According to DFT-r2SCAN, the (100) K2 Sn3 Te5 surface in C2/m (20.4 Å slab) has an EA of 3.7 eV.
At the DFT-PBEsol level, a (110) slab of Al1 La2 Si1 (with a thickness of about 10 Å, orientation given in the ordered crystal's own axes) shows an E_vac − E_F of 2.8 eV.
According to DFT-r2SCAN, the (11-20) Ba1 Ga2 Pt2 Sr1 surface in P-3m1 (10.9 Å slab) has an E_vac − E_F of 3.1 eV.
According to DFT-HSE06, tantalum on the vanadium site in V2GaC MAX phase (with 25% tantalum) has a density of states within about 0.4 eV of the Fermi energy of 0.398 states/eV per atom.